Calculated properties

single antimony atom on free-standing graphene with a four-atom vacancy centred on one C with its three neighbours, its 6 edge atoms each bonded to one H by RPBE on r2SCAN+rVV10 geometries (remark: not checked against measurements) → out-of-plane migration barrier through the layer from the landing site 0.89 eV, trans-sheet penetration energy barrier measured from the deepest adsorption or binding site 1.42 eV
a-In–Ga–Zn–O with cation ratio In:Ga:Zn = 2:3:1, O atom (bonded to 1 In and 2 Ga; 2.75 Å from the defect) at an O vacancy holding two H (charge 0; as two H on metals; the missing O was bonded to 2 In, 1 Ga and 1 Zn; nearest metals In at 1.8 Å, Ga at 2.1 Å, Zn at 2.4 Å, In at 2.4 Å and In at 3.4 Å) by r2SCAN (remark: not checked against measurements; a learned potential made the glass; with the core hole its sign may differ) → initial-state O 1s core-level shift (CLS) from the mean O binding energy in the defect-free film -0.07 eV, O 1s binding energy shift in the initial-state approximation, relative to the same atom without the defect -0.03 eV
gas-phase dissociative attachment (e + CO(OH)2 → O + C(OH)2⁻, anion made up of weakly associated fragments), parent molecule: carbonic acid by r2SCAN-D4//ωB97X-D3(BJ) (remark: not checked against measurements) → thermochemical reaction threshold ΔE(0 K) 5.10 eV
the gas-phase reaction MoO2F2 → MoOF2 + O by ωB97M-V//PBE0-D3(BJ) in PySCF (remark: not checked against measurements) → bond-breaking enthalpy at 298 K 596.6 kJ mol⁻¹
Ge, S_{Ge} center, charge state +1, 1 unpaired electron, free-carrier scattering neglected, defect concentration 1 × 10²⁰ cm⁻³ by r2SCAN + T-matrix and Boltzmann transport (remark: this method missed its lab check on dopants that give free carriers; leaves out scattering by the defect's spin or reorientation; sensitive to a small gap between the defect's levels) → phonon thermal conductivity at 300 K with the defect's mass mismatch but unchanged force constants 55.4 W m⁻¹ K⁻¹, lattice thermal conductivity at 300 K with defect scattering from force-constant changes only 30.0 W m⁻¹ K⁻¹
bare amorphous InGaZnO4, reaction NH3 → NH2* + H* (dissociative adsorption), 1.16 nm² cell by HSE06-D3(BJ)//r2SCAN+rVV10 (remark: r2SCAN+rVV10 missed its lab check on barriers; one patch of a glass that a learned potential made) → ΔE‡ relative to the adsorbed reactants 0.81 eV, ΔETS (vs. separated reactants) -0.79 eV, activation barrier for the reverse reaction 0.61 eV
2H-WS2, Co_{i} center, Δμi = 0 for all elements, relative to the elemental phases by rev-vdW-DF2 with HSE06 band edges (remark: a lower state may be missing; not checked against measurements) → formation energy (EF = Eg/2) 1.41 eV, most stable charge state with the Fermi level at midgap -1 e
Cu at the Σ5 (001) twist grain boundary in fcc Ir, 0.74 nm² per solute atom by r2SCAN (remark: not checked against measurements) → segregation energy to the free surface, referenced to a substitutional solute in bulk Ir, without solute migration to another surface site after cleavage (negative favours segregation) -0.68 eV
amorphous Al2O3 on amorphous InGaZnO4, O atom (bonded to 3 Al at 1.83 to 1.89 Å; 2.7 Å from the defect's centre; 1.3 Å into the amorphous Al2O3 from the interface) at Sn on Ga's site with added H (charge +2; 0.5 Å into the amorphous InGaZnO4 from the interface) in a stack by PBEsol ΔSCF on HSE06 geometries (remark: atoms' shifts narrowly missed their lab check; one small model of the interface; includes a wider rearrangement of the stack; atoms move off their sites; the band offset between the layers probably has the wrong sign) → O 1s chemical shift from the average binding energy in the bulk-like region of the amorphous InGaZnO4 in the absence of the defect 0.20 eV, initial-state contribution to the O 1s core-level shift relative to the mean line position inside defect-free amorphous InGaZnO4 -1.08 eV, O 1s CLS, screening part (ref. mean line inside defect-free a-InGaZnO4) 1.28 eV
Co at the Σ7 (111) twist grain boundary in fcc Cu, on Cu sites, solute coverage 2.58 atoms/nm² by LDA (remark: the solute's site lies off the boundary plane; the solute changed the boundary's structure) → magnetic moment at the Co solute site 1.13 μB
the aqueous cleavage of the Si-N bond of Si(NHSiH3)2(NH2)-NH2 (a cluster model of silicon nitride) by water (helped by H3PO4), 3 further explicit waters, etchant at 1 mol/L, associative path by PBE0-D3(BJ)/SMD//B3LYP-D4 (remark: this method missed its lab check; the change with temperature is unreliable; ωB97M-V's Si-N barriers are far below those from measured etch rates) → log10 of the Eyring rate constant per bond (s⁻¹) at 80 °C and 1 M etchant 2.6, log10 of the Eyring rate constant per bond (s⁻¹) at 160 °C and 1 M etchant 4.7
4H-SiC, Cl_{C}–O_{i} complex, ground-state configuration in each charge state by HSE06 (remark: not checked against measurements) → relaxation volume for q = +1, EF at the VBM 18.3 Å^3, relaxation volume for q = +1, EF at the CBM 18.6 Å^3, dE_f/dε_∥ ((001) biaxial strain, tension positive, charge state +1, EF = E_VBM) -469 meV/%, dE_f/dε for uniaxial stress ∥ [100] (ε > 0 in tension, q = +1, EF = E_VBM, min. over orientations) -231 meV/%, formation energy change per unit tensile strain under [100] uniaxial stress, highest value over orientations, q = +1, EF at the valence band maximum -95 meV/%